DFT results

formula & symmetry & case & theory & remark & energy of substitution [eV] \\
\hline
Hf$_8$C$_3$N$_4$ & C2/m, #12 & germanium substitutional on carbon (site 1 of 2), 1 in 6 & GGA-PBEsol & - & 4.09 \\
TiNbCSn & P-6m2, #187 & lead substitutional on tin (next to 6 Nb and 6 Sn), 1 in 8 & r2SCAN meta-GGA & - & 0.64 \\
BaLaZn$_2$Si$_2$ & P-3m1, #164 & gallium substitutional on zinc, 1 in 8 & vdW-DF2 & doubtful: it includes the strain energy of another functional's geometry & -0.01 \\
Cd$_4$Hg$_3$S$_5$Se$_2$ & Cm, #8 & antimony substitutional on selenium (next to 3 Cd and 1 Hg), 1 in 6 & GAM & - & 1.90 \\
HfSnTe4 & Cmc21 & substitutional selenium impurity at the tellurium site (Se_Te) (site 4 of 4), substitution level 1/24 & HSE06+D3(BJ) & - & -0.33 \\
Sn3Br2I4 & P-3m1 & Sb substituting for Sn (next to 3 Br and 3 I), 1 in 12 & HSE06 hybrid DFT & doubtful: it includes the strain energy of another functional's geometry & 2.09 \\
Ga$_3$AlP$_4$ & I-42m, #121 & indium substitutional on gallium (site 2 of 2), 1 in 15 & r2SCAN meta-GGA & - & 0.44 \\
L11 PtCu & R-3m & Pb substituting for Cu, 1 in 16 & PET-MAD-S 1.6 (machine-learned potential) & - & 0.96 \\
Sc$_3$Te$_4$ & P-1, #2 & phosphorus substitutional on tellurium (4-fold site), 1 in 20 & r2SCAN meta-GGA & - & 0.30 \\
cubic perovskite CsEuF$_3$ & - & lanthanum substitutional on europium, 1 in 8 & r2SCAN meta-GGA & doubtful: it includes the strain energy of another functional's geometry & 1.19 \\
MgScNi & P31m, #157 & cobalt substitutional on nickel (9-fold site), 1 in 9 & r²SCAN+rVV10 & - & 0.73 \\
Ca$_2$ZrO$_4$ & Pbam, #55 & phosphorus substitutional on oxygen (5-fold site), 1 in 16 & r²SCAN+rVV10 & doubtful: it includes the strain energy of another functional's geometry & 8.11 \\